r²SCAN+rVV10 run on monoclinic Bi17EuSb6Se35Br (space group Pm, #6) (remark: the magnetic order is undecided) finished: magnetic moment = 0.11 μB per atom
r2SCAN run on monoclinic Mg2PN3 (space group Cc, #9) finished: magnetic moment = 0.00 μB per atom
r2SCAN run on tetragonal GaSrNaTeO6 (space group I-4, #82) finished: magnetic moment = 0.00 μB per atom
r2SCAN run on orthorhombic ReCaKO5 (space group Cmcm, #63) finished: magnetic moment = 0.00 μB per atom
r2SCAN run on triclinic Ru7Ba2O18 (space group P-1, #2) finished: magnetic moment = 0.00 μB per atom
r2SCAN run on monoclinic Bi2S3O11 (space group Cc, #9) finished: magnetic moment = 0.00 μB per atom
r2SCAN run on hexagonal HgTa4C2PS2 (space group P-6m2, #187) finished: magnetic moment = 0.00 μB per atom
r2SCAN run on monoclinic W9Ti2CsSi22N44 (space group Pm, #6) finished: magnetic moment = 0.01 μB per atom
r²SCAN+rVV10 run on tetragonal Pb2SeF2 (space group I4/mmm, #139) finished: magnetic moment = 0.00 μB per atom
r2SCAN run on Co4SiP3 (space group Pm) (remark: the magnetic order is undecided) finished: magnetic moment = 0.05 μB per atom
r2SCAN run on monoclinic Rh2Te3O9 (space group Cc, #9) finished: magnetic moment = 0.00 μB per atom
optB86b-vdW run on rhombohedral Y3O4HSe (space group R-3m, #166) finished: magnetic moment = 0.00 μB per atom
r²SCAN+rVV10 run on rhombohedral Zn3HfSr (space group R-3m, #166) finished: magnetic moment = 0.00 μB per atom
r2SCAN run on tetragonal Cu2AgAsTe4 (space group I-42m, #121) finished: magnetic moment = 0.00 μB per atom
r2SCAN run on tetragonal GaZnSr3AsO4 (space group P4/nmm, #129) finished: magnetic moment = 0.00 μB per atom
r2SCAN run on rhombohedral Al4Ni4Co3Si14 (space group R-3m, #166) finished: magnetic moment = 0.00 μB per atom
r2SCAN run on monoclinic ReW7Si4 (space group C2, #5) finished: magnetic moment = 0.00 μB per atom
r2SCAN run on BiCuS (space group P1) finished: magnetic moment = 0.00 μB per atom
r²SCAN+rVV10 run on YInS2 (space group C2) finished: magnetic moment = 0.00 μB per atom
r2SCAN run on BiGeTaO6 (space group P312) finished: magnetic moment = 0.00 μB per atom
r²SCAN+D4 run on V(NH3)O2F (space group Pc) finished: magnetic moment = 0.00 μB per atom
PBEsol run on Nb2Ag2Hg7Pb5S4 (space group P3m1) finished: magnetic moment = 0.00 μB per atom
r²SCAN+rVV10 run on triclinic PtCa6I10 (space group P-1, #2) finished: magnetic moment = 0.00 μB per atom
r2SCAN run on orthorhombic RuBiS (space group Pbca, #61) finished: magnetic moment = 0.00 μB per atom
r2SCAN run on tetragonal NpLi2Ge2 (space group I4/mmm, #139) finished: magnetic moment = 0.00 μB per atom
r2SCAN run on Al5CO4N (space group P3) finished: magnetic moment = 0.00 μB per atom
r²SCAN+rVV10 run on Ca2Sn (space group P-62m) finished: magnetic moment = 0.00 μB per atom
rev-vdW-DF2 run on rhombohedral PtSrBa (space group R-3m, #166) finished: magnetic moment = 0.00 μB per atom
r2SCAN run on cubic NiAsTe (space group P213, #198) finished: magnetic moment = 0.00 μB per atom
r2SCAN run on monoclinic Ir3SrO6 (space group C2/m, #12) (remark: the magnetic order is undecided) finished: magnetic moment = 0.10 μB per atom
r2SCAN run on cubic InMn3C (space group Pm-3m, #221) (remark: the magnetic order is undecided) finished: magnetic moment = 0.00 μB per atom
HSE06 run on tetragonal Al2GeTe (space group I-42d, #122) finished: magnetic moment = 0.00 μB per atom